Simulation summary

crystal & space group & case & functional & work function [eV] \\
\hline
Mg$_{3}$YSc$_{3}$(0001) slab & P6$_{3}$/m & t$_{film}$ = 5.2 Å & r2SCAN meta-GGA & 3.60 \\
Sc$_{3}$In$_{2}$Se$_{6}$(010) slab & C2/m & t$_{film}$ = 11.5 Å & DFT (PBEsol) & 4.98 \\